formula, space group, case, method, remark, result
Co2NpSi2, "I4/mmm, tetragonal", "As dopant on a Si site (AsSi), 1 in 10", r²SCAN, "not the ground state; doubtful: the cells may be in different spin or electronic states, so their differences needn't come from the stated change", density of states within about 0.4 eV of the Fermi level 0.781 states/eV per atom; spin polarisation near the Fermi level 40.59 %; net spin moment of the cell 19.74 μB; largest spin moment on one atom 3.588 μB
KNa2YCl6, R3, "neutral Na vacancy (site 1 of 2), 30-atom cell", r2SCAN+D3(BJ), -, net spin moment of the cell 0.989 μB; largest spin moment on one atom 0.225 μB
GaInSTe, "P-3m1, trigonal", -, r2SCAN+D3(BJ), doubtful: the gap is so narrow that the bands may be inverted, electron effective mass 0.13 electron masses
SnNbTiHf(110), "P4mm, tetragonal", 9.9 Å film, r2SCAN+SOC, -, density of states within about 0.2 eV of the Fermi level 0.967 states/eV per atom
Al2Cu2Ni, -, "(0001) slab, about 10 Å thick (on the ordered crystal's own axes), with In for the outermost Al", LDA, -, work function 3.91 eV
Nb4GeC2Sb, "P-6m2, hexagonal", "Si dopant on a Ge site (SiGe), 1 in 4", PET-OMat-S (machine-learned potential), -, substitution energy 0.14 eV
ZnNi2RhSc4, "R-3m, rhombohedral", "Ag dopant on a Rh site (AgRh), 1 in 4", r²SCAN, -, lattice constant a 4.558 Å; lattice constant c 22.37 Å; mean distance from the doped site to its 8 nearest neighbours 2.835 Å; change in volume per atom 1.212 %
CuK4CsO2Se, "P4/mmm, tetragonal", "As dopant on an O site (AsO), 1 in 8", r²SCAN, -, lattice constant a 5.377 Å; lattice constant c 9.623 Å; mean distance from the doped site to its nearest neighbour 2.135 Å; change in volume per atom 6.217 %